Task: estimate the r²SCAN result for orthorhombic ordered GaP0.8As0.2 (Imm2, #44).
Answer: formation energy per atom -0.5 eV per atom

Task: estimate the r²SCAN+D3(BJ) result for rhombohedral AsSc3Se3Te3 (R3m, #160).
Answer: formation energy per atom -1.3 eV per atom

Task: estimate the SCAN result for tetragonal Ag2GeHgTe4 (I-4, #82) (remark: doubtful: it includes the strain energy of another functional's geometry).
Answer: formation energy per atom -0.1 eV per atom

Task: estimate the PET-MAD-S 1.6+D3(BJ) (machine-learned potential) result for trigonal GeLiP (P3m1, #156).
Answer: formation energy per atom -0.4 eV per atom

Task: estimate the MACE-MPA-0 (machine-learned potential) result for cubic ClCs2O6Sc (Fm-3m, #225).
Answer: formation energy per atom -0.7 eV per atom

Q: What does rev-vdW-DF2 give for monoclinic NbSe5V (C2, #5)?
A: The formation energy per atom is -0.5 eV per atom.

Q: What does r²SCAN+SOC give for triclinic AgGa2LiSe3Te (P1, #1) (remark: doubtful: it includes the strain energy of another functional's geometry)?
A: The formation energy per atom is -0.7 eV per atom.

Q: What does r²SCAN give for tetragonal AgAsIn2S2 (I-4m2, #119)?
A: The formation energy per atom is -0.5 eV per atom.